Simulation summary

NiAs-type nickel bismuthide
functional: r2SCAN with spin–orbit coupling
remark: not checked against measurements
aa component of the squared intraband plasma frequency, (ħω_p,aa)²: 34.2 eV²
square of the intraband plasma energy along the c axis: 27.6 eV²